First-principles data

InGaZnO4 (amorphous, quench rate = 270 K/ps), O atom (neighbours Zn at 1.84 Å (which has 3 O), In at 2.09 Å (6 O), In at 2.11 Å (6 O); 3.0 Å from the defect) at an O vacancy (charge 0; the missing O was bonded to 1 In, 1 Ga and 2 Zn; nearest metals Ga at 1.7 Å, In at 1.8 Å, Zn at 2.5 Å, Zn at 2.6 Å and Ga at 3.4 Å) | LAK on r2SCAN geometries (remark: such values missed their lab check; a learned potential made the glass) | oxygen-17 quadrupolar coupling C_Q 3.64 MHz | ηQ 0.45